Simulation summary

Pb2CdBr6 (P-3); r²SCAN+rVV10; Br 4p-band center vs. VBM (occupied states) -1.59 eV
CsGd2CuTeS3 (No. 63); r²SCAN+rVV10; Cu 3d-band center vs. VBM (occupied states) -1.66 eV; per-atom electron population of the occupied Te(5s) states 1.7; Te 5s-band center vs. VBM (occupied states) -10.36 eV; per-atom electron population of the occupied Te(5p) states 4.7; Te 5p-band center vs. VBM (occupied states) -1.74 eV; per-atom electron population of the occupied S(3p) states 4.8
RbLiPb2I6 (No. 146); r²SCAN+rVV10; I 5p-band center vs. VBM (occupied states) -1.49 eV
Cs5NbS4Br2 (No. 38); r²SCAN+rVV10; Br 4p-band center vs. VBM (occupied states) -1.40 eV